Computed values

tetragonal Ag3 Co1 Zn4 (P4/mmm); DFT-LDA; density of states within about 0.2 eV of the Fermi level 0.330 states/eV per atom
cubic B4 Nb1 Ta3 (Pm-3m); hybrid DFT (HSE06); volume 12 Å³/atom
YFeF6 (Fm-3m), (110) surface, 8.7 Å film; LDA+U; work function 6.9 eV
orthorhombic Al1 Cu1 Ni1(001) (Cmcm), 5.7 Å film; DFT (r2SCAN) (remark: doubtful); density of states within about 0.2 eV of the Fermi level 0.395 states/eV per atom
tetragonal As5 Nb4 Rh5 (I-4), S-for-As substitution (S_As) (8-fold site), 1 in 15; r2SCAN+D3(BJ)-ATM; substitution energy 0.5 eV
trigonal Ba1 Li2 Sb2 Sr1(11-20) (P-3m1), 12.1 Å film; PET-MAD-S 1.6+D3(BJ) (machine-learned potential); surface energy 0.8 J/m2
hexagonal N4 Nb2 Ta1 V1 (P-6m2), W-for-vanadium substitution (W_V), 1 in 4; MS-PBEl (remark: doubtful: it includes the strain energy of another functional's geometry); substitution energy 1.5 eV
In2AlP3 (P21), neutral Al vacancy, 24-atom cell, from the pure elements; DFT (PBEsol); defect formation energy 4.0 eV
tetragonal Mn2 Nb3 Ru1 (P4/mmm), W-for-Nb substitution (W_Nb) (next to 8 Mn and 6 Nb), 1 in 12; revTPSS (remark: doubtful: it includes the strain energy of another functional's geometry); substitution energy 0.7 eV
AsP5 (Cm), sheet, 1 layer; sX-LDA (remark: doubtful); ionization energy 5.4 eV
orthorhombic Mg2 S2 Se1 Zn1 (Cmc21); TM; mean electron mass 0.22 m_e
Nb5Pd2 (I4/mmm), (100) surface, 4.9 Å film; rev-vdW-DF2; work function 4.0 eV